DFT results

With detailed balance with unit sticking on r2SCAN+rVV10//rev-vdW-DF2, we obtain for AlBr adsorbed on Mo(321) (remark: the same calculation in rev-vdW-DF2 missed its lab check on binding energies; some starts fell apart, so it may be short-lived) a log10 of the desorption rate constant in s⁻¹ (200 °C) of -29.8, a log10 of the desorption rate constant in s⁻¹ (300 °C) of -21.8 and a log10 of the desorption rate constant in s⁻¹ (400 °C) of -16.2. Calculations on O2 on the (10-15) surface of ruthenium with detailed balance with unit sticking on r2SCAN+rVV10//rev-vdW-DF2 (remark: the same calculation in rev-vdW-DF2 missed its lab check on binding energies; some starts fell apart, so it may be short-lived) yield a log10 of the desorption rate constant in s⁻¹ (200 °C) of -13.1, a log10 of the desorption rate constant in s⁻¹ (300 °C) of -8.0 and a log10 of the desorption rate constant in s⁻¹ (400 °C) of -4.4. Calculations on HN(CH3)2 adsorbed on Mo/Si-terminated tetragonal MoSi2(110) with detailed balance with unit sticking on RPBE//rev-vdW-DF2 (remark: the same calculation in rev-vdW-DF2 missed its lab check on binding energies) yield a log10 of the desorption rate constant in s⁻¹ (200 °C) of 12.8, a log10 of the desorption rate constant in s⁻¹ (300 °C) of 13.5 and a log10 of the desorption rate constant in s⁻¹ (400 °C) of 13.9.